DFT results

TiNi₂Zn (P4/mmm, no. 123) was studied in r2SCAN+rVV10, where its formation energy equals -0.35 eV/atom.
Within r2SCAN+rVV10, Hf₂TaSe₃Te₃ (P3m1, no. 156) is found to have a formation energy of -1.02 eV/atom.
Within r2SCAN meta-GGA, Rh₅Pd (P-3m1, no. 164) is found to have a formation energy of 0.03 eV/atom.
Mn₄ZnGaC₂ (P-6m2, no. 187) was studied in DFT (PBEsol) (remark: doubtful: two programs disagree under PBEsol), where its formation energy equals -0.16 eV/atom.
InGa3Al4N2P6 (Cm) was studied in r2SCAN meta-GGA, where its formation energy equals -0.40 eV/atom.
PbHg₅S₄Se₂ (P3m1, no. 156) was studied in DFT-LDA (remark: doubtful: it includes the strain energy of another functional's geometry), where its formation energy equals -0.19 eV/atom.
Within mBEEF, Hg4ZnSeTe4 (R3m) (remark: doubtful: it includes the strain energy of another functional's geometry) is found to have a formation energy of -0.28 eV/atom.
Hf₂ZrGeO₈ (I-42m, no. 121) was studied in DFT (PBEsol), where its formation energy equals -3.15 eV/atom.
TaNb₂Mn₃ (I4/mmm, no. 139) was studied in r2SCAN meta-GGA, where its formation energy equals -0.04 eV/atom.
Within SG4, LiHg₂TlTe₄ (I-42m, no. 121) is found to have a formation energy of -0.23 eV/atom.
B2 TiIr was studied in HSE06 hybrid DFT (remark: doubtful: it includes the strain energy of another functional's geometry), where its formation energy equals -0.92 eV/atom.
PtPd3Ga4 (R3) was studied in r2SCAN meta-GGA, where its formation energy equals -0.68 eV/atom.
Within SevenNet-0+D3(BJ) (machine-learned potential), CO₂ (Pnma, no. 62) is found to have a formation energy of -1.36 eV/atom.
Within r2SCAN meta-GGA, MgZrSi₂O₇ (C2, no. 5) is found to have a formation energy of -3.27 eV/atom.
Within SCAN+rVV10, CuFeSb (P4/nmm, no. 129) (remark: doubtful: it includes the strain energy of another functional's geometry) is found to have a formation energy of -0.01 eV/atom.
Within DFT (PBEsol), ordered Na₂CuP₀.₅Sb₀.₅ (Amm2, no. 38) is found to have a formation energy of -0.30 eV/atom.
Within SCAN, CaAu₂Al (P6₃/mmc, no. 194) (remark: doubtful: it includes the strain energy of another functional's geometry) is found to have a formation energy of -0.89 eV/atom.
CCl₃F₃Ge (C2/m, no. 12) was studied in DFT-LDA, where its formation energy equals -1.39 eV/atom.
NaMg₂AlSe₄ (I-42m, no. 121) was studied in vdW-DF, where its formation energy equals -1.30 eV/atom.
Within RPA@PBEsol, FeRh₂Al₄ (I4/mmm, no. 139) (remark: doubtful: it includes the strain energy of another functional's geometry) is found to have a formation energy of -0.67 eV/atom.
Cu2Ag (P63/mmc) was studied in r2SCAN meta-GGA, where its formation energy equals 0.20 eV/atom.
BaSc₂FeO₆ (R-3, no. 148) was studied in r2SCAN meta-GGA, where its formation energy equals -2.77 eV/atom.
2H-LiTaSe2 (P63/mmc) was studied in optB88-vdW, where its formation energy equals -1.05 eV/atom.
Within rev-vdW-DF2, AlPbTe₃ (P-31m, no. 162) is found to have a formation energy of -0.14 eV/atom.